First-principles data

r2SCAN meta-GGA run on amorphous indium gallium zinc oxide with an atomic ratio of In:Ga:Zn = 3:1:2, O atom (bonded to 1 In, 1 Ga and 2 Zn; 2.48 Å from the defect) at interstitial H (charge +1; as a hydroxyl; nearest metals Zn at 2.4 Å, In at 2.5 Å, Ga at 2.6 Å, Ga at 2.9 Å and In at 2.9 Å) (remark: not checked against measurements; a learned potential made the glass; includes a lasting rearrangement of the glass; without the cell's charged background, about 0.2 eV higher per unit of positive charge; with the core hole its sign may differ) finished: O 1s binding energy shift in the initial-state approximation, relative to the O mean in the pristine film = -0.15 eV, O 1s binding energy shift without final-state effects, relative to the same atom in the absence of the defect = -0.46 eV
r2SCAN meta-GGA run on amorphous InGaZnO4 cooled from the melt at 270 K/ps, O atom (bonded to 1 In and 2 Ga; 2.79 Å from the defect) at an O vacancy holding two H (charge +2; as one H on metal and a hydroxyl; the missing O was bonded to 2 Ga and 1 Zn; nearest metals Ga at 1.8 Å, Zn at 1.9 Å, Ga at 2.4 Å, In at 2.8 Å and Zn at 3.6 Å) (remark: not checked against measurements; a learned potential made the glass; includes a lasting rearrangement of the glass; without the cell's charged background, about 0.2 eV higher per unit of positive charge; with the core hole its sign may differ) finished: O 1s binding energy shift in the initial-state approximation, relative to the O mean in the pristine film = -0.08 eV, O 1s binding energy shift without final-state effects, relative to the same atom in the absence of the defect = -0.96 eV
r2SCAN meta-GGA run on amorphous indium gallium zinc oxide with an atomic ratio of In:Ga:Zn = 2:1:1, O atom (bonded to 1 In and 3 Zn; 3.91 Å from the defect) at interstitial H (charge +1; as a hydroxyl; nearest metals Zn at 2.5 Å, Ga at 2.5 Å, In at 2.6 Å, Ga at 2.7 Å and In at 2.8 Å) (remark: not checked against measurements; a learned potential made the glass; without the cell's charged background, about 0.2 eV higher per unit of positive charge; with the core hole its sign may differ) finished: O 1s binding energy shift in the initial-state approximation, relative to the O mean in the pristine film = 0.62 eV, O 1s binding energy shift without final-state effects, relative to the same atom in the absence of the defect = 0.12 eV
r2SCAN meta-GGA run on amorphous In-Ga-Zn oxide (In:Ga:Zn = 4:2:3), O atom (bonded to 2 In and 1 Zn; 3.03 Å from the defect) at an O vacancy (charge 0; the missing O was bonded to 1 In, 1 Ga and 1 Zn; nearest metals Ga at 1.6 Å, Zn at 1.7 Å, In at 2.3 Å, In at 3.0 Å and Zn at 3.1 Å) (remark: not checked against measurements; a learned potential made the glass; with the core hole its sign may differ) finished: O 1s binding energy shift in the initial-state approximation, relative to the O mean in the pristine film = -0.11 eV, O 1s binding energy shift without final-state effects, relative to the same atom in the absence of the defect = 0.09 eV